Computed values

formula	space group	theory	mean voltage with Li down to 0.05 V [V]	capacity for Li down to 0.05 V [mAh/g]	change of volume with Li down to 0.05 V [%]
digenite (Cu9S5)	-	r2SCAN	1.37	531	98
CuNiSe2	P-1	r2SCAN	1.66	430	92
tetragonal Cu4MnS4	I-42m	r2SCAN	1.47	597	80